Simulation summary

KAlSe2 (space group C2) / r2SCAN / average volume per atom 34.3 Å³ per atom
BaCa4Cd (space group P4/mmm), +1.5% biaxial strain in the (001) plane / HSE06 / theoretical energy band gap 0.00 eV
In$_4$P$_3$Sb (space group P$\bar{4}$3m) / HSE06 / theoretical energy band gap 0.68 eV
delafossite CoPdO$_2$ (space group R$\bar{3}$m), (0001) in-plane biaxial strain of +2.4% / LDA / electronic DOS in a window of about ±0.2 eV centered on the Fermi energy 0.166 states/eV per atom / mean Fermi velocity ⟨v$_F$⟩ 5.188 10⁵ m/s / energy relative to the unstrained structure 13.34 meV/atom / average of the two in-plane principal stresses (tension taken as positive) 8.995 GPa